| crystal | case | functional | calculated energy gap E<sub>g</sub> of the thin slab with its surface states prior to the reaction [eV] | energy of the highest occupied state of the initial slab, referenced to vacuum [eV] | vacuum-referenced lowest unoccupied eigenvalue of the slab prior to the step [eV] | calculated energy gap E<sub>g</sub> of the thin slab with its surface states at the transition state [eV] | calculated energy gap E<sub>g</sub> of the thin slab with its surface states after reaction, before product desorption [eV] |
|---|---|---|---|---|---|---|---|
| (101)-oriented SiO<sub>2</sub> in the alpha-cristobalite phase with 4.9 surface F atoms per nm² | etch step (*O)2SiF2 + HCl(g) → (*O)SiClF2 + *OH (HCl breaking the Si-O back bond; once the site has reacted with 1 HF), 1.63 nm² cell | HSE06-D3(BJ)//r2SCAN+rVV10 | 8.18 | -10.19 | -2.01 | 6.90 | 8.07 |